First-principles data

crystal & case & method & eQV_zz/h (⁶⁷Zn) [MHz] & Voronoi atomic spin population ρ [electrons] \\
\hline
zincite (ZnO) & ($\mathrm{V_{O}}$–$\mathrm{V_{Zn}}$) defect complex, charge +1, spin 1/2, about C1 symmetry, nucleus: Zn with 4 O at 1.93 to 1.99 Å, 1.99 Å from the atom with the most spin & r2SCAN on HSE06 geometries & 11.2 & 0.012 \\